Simulation summary

[r²SCAN] Sc3PtGaAl2Ge2 (Amm2, no. 38): real relative permittivity (n² − k²) at 633 nm = 11, absorptive part ε2 of the complex permittivity for 633 nm light = 21
[r²SCAN] Hf2TiNi4Si4 (hafnium titanium nickel silicide) (Immm, no. 71): CIELAB lightness = 76, CIELAB a* = 0.00, color parameter b* = 6, C* = 6